Simulation summary

HfTiGe2Si2 (space group No. 5) by DFT-PBEsol → density of states within about 0.4 eV of the Fermi level 0.347 states/eV per atom
hafnium zirconium nitride Hf4ZrN5 (space group No. 71) by rev-vdW-DF2 → density of states within about 0.4 eV of the Fermi level 0.295 states/eV per atom
TiPd2PtSi3Ge (space group Pm) by DFT-PBEsol → density of states within about 0.4 eV of the Fermi level 0.530 states/eV per atom
vanadium niobium sulfide VNbS4 (space group No. 187) by vdW-DF-C09 → density of states within about 0.4 eV of the Fermi level 0.601 states/eV per atom, spin polarisation near the Fermi level -11.10 %, largest spin moment on one atom 0.745 μB
Hf2Zr2C3N (space group No. 166) by MS2 → density of states within about 0.4 eV of the Fermi level 0.141 states/eV per atom
intermetallic Ta2Co (space group No. 140), Fe incorporated on the Co sublattice, under -1% of biaxial strain in the (001) plane, 25% Fe by LAK → density of states within about 0.4 eV of the Fermi level 0.910 states/eV per atom
InGaPSb (space group P3m1), neutral O interstitial, 36-atom cell by DFT-PBE → density of states within about 0.4 eV of the Fermi level 0.166 states/eV per atom
Si5C (space group No. 44) by DFT-PBEsol → density of states within about 0.4 eV of the Fermi level 0.090 states/eV per atom
TaWS4, sheet by WC → density of states within about 0.4 eV of the Fermi level 0.409 states/eV per atom
tantalum vanadium nitride TaVN2 (space group No. 150) by DFT-PBEsol → density of states within about 0.4 eV of the Fermi level 0.238 states/eV per atom
ruthenium platinum oxide RuPtO4 (space group No. 65), neutral vacant O site (next to 1 Pt and 2 Ru), 24-atom cell by DFT-PBEsol → density of states within about 0.4 eV of the Fermi level 0.523 states/eV per atom
molybdenum chromium nitride Mo3CrN4 (space group No. 187) by DFT-r2SCAN → density of states within about 0.4 eV of the Fermi level 0.534 states/eV per atom
SnGe9 (space group R3m), neutral Sn-on-Ge antisite (site 3 of 9), 30-atom cell by DFT (LDA) → density of states within about 0.4 eV of the Fermi level 0.053 states/eV per atom
TiHfCN (space group No. 6) by DFT-PBEsol → density of states within about 0.4 eV of the Fermi level 0.294 states/eV per atom
AgAl4 (space group P-6m2) by LAK → density of states within about 0.4 eV of the Fermi level 0.341 states/eV per atom
CoNiSi4 (space group P4/mmm), neutral Si vacancy, 24-atom cell by DFT-PBEsol → density of states within about 0.4 eV of the Fermi level 0.310 states/eV per atom
titanium cobalt nickel silicide TiCoNiSi6 (space group No. 156), Ga incorporated on the Si sublattice (next to 3 Co, 1 Ni and 6 Si), 16.7% Ga by DFT-PBE → density of states within about 0.4 eV of the Fermi level 0.370 states/eV per atom
TaWSSe3 (space group No. 156), neutral Ta antisite on the W site, 24-atom cell by PBE+D3(BJ) → density of states within about 0.4 eV of the Fermi level 0.473 states/eV per atom
intermetallic AgAl6 (space group No. 12), Pb incorporated on the Al sublattice (next to 2 Ag and 10 Al), 16.7% Pb by DFT-PBEsol → density of states within about 0.4 eV of the Fermi level 0.395 states/eV per atom
intermetallic Ti2MnCo (space group No. 225), neutral vacant Ti site, 32-atom cell by r2SCAN+rVV10 → density of states within about 0.4 eV of the Fermi level 0.481 states/eV per atom
WGeSi (space group No. 38), neutral vacant Ge site (next to 2 Ge, 3 Si and 5 W), 24-atom cell by DFT-PBEsol → density of states within about 0.4 eV of the Fermi level 0.353 states/eV per atom
nickel cobalt sulfide NiCo2S4 (space group No. 141), Pt incorporated on the Co sublattice, 1 in 8 by DFT-PBE → density of states within about 0.4 eV of the Fermi level 0.514 states/eV per atom
cobalt nickel telluride CoNiTe2 (space group No. 164) by DFT (LDA) → density of states within about 0.4 eV of the Fermi level 0.841 states/eV per atom
CoNiCu (space group P3m1), Fe substituting for Co, 11.1% Fe by DFT-PBE → density of states within about 0.4 eV of the Fermi level 1.054 states/eV per atom, spin polarisation near the Fermi level -64.38 %, net spin moment of the cell 20.9 μB, largest spin moment on one atom 2.717 μB